* CrPS4 in C2/m, atomically thin sheet, 2 layers thick: rev-vdW-DF2 valence band maximum below the vacuum level 5.84 eV
* Ga3N2P in Cmc2_1, (010) facet, 8.8 Å slab: DFT-PBEsol valence band maximum below the vacuum level 5.50 eV
* β-CdO4U, (010) facet, 14.1 Å slab: LDA+SOC valence band maximum below the vacuum level 6.88 eV
* MgZrN2 (magnesium zirconium nitride) in I4_1/amd, (101) facet, 4.0 Å slab: DFT-PBEsol valence band maximum below the vacuum level 4.33 eV
* Cu2MoSe4 (copper molybdenum selenide) in I-42m, atomically thin sheet, 1L: optPBE-vdW valence band maximum below the vacuum level 5.38 eV
* S2Si, film with its surfaces parallel to the (010) planes, roughly 12 Å in thickness, outermost S sites occupied by Se: DFT (LDA) valence band maximum below the vacuum level 6.07 eV
* La2OSe2 in Cmc2_1, (110) facet, 16.1 Å slab: DFT-PBEsol valence band maximum below the vacuum level 4.94 eV
* MoInO4 (molybdenum indium oxide) in P2_1/c, (001) facet, 7.3 Å slab: DFT-HSE06 valence band maximum below the vacuum level 6.66 eV